6-layer WSe2 multilayer stacked AbA BcB CaC AbA CaC AbA from the bottom up, stacking listed bottom to top, anions in uppercase
functional: DFT (LDA)
remark: not checked against measurements
Ev vs. top-surface vacuum level: -5.101 eV
conduction band edge with respect to the vacuum level above the slab: -4.179 eV

a bilayer of GaSe-type GaInS2 (S-In-Ga-S from the bottom) on ZrS2 in AbC BaaB stacking, sites lettered from the bottom, anions in capitals, strained to a common lattice
functional: rev-vdW-DF2 with spin-orbit coupling
remark: not checked against measurements
highest valence-band energy minus the top-side vacuum energy, at 0.24 of the way from the Γ point to the K point: -6.227 eV
layer 1 character of the valence-band maximum (bottom layer = 1): 32 %
layer 2 character of the valence-band maximum (bottom layer = 1): 68 %
E_CBM at M w.r.t. the vacuum above the top surface: -5.124 eV
fraction of the CBM state localized on layer 1 from the bottom: 99 %
fraction of the CBM state localized on layer 2 from the bottom: 1 %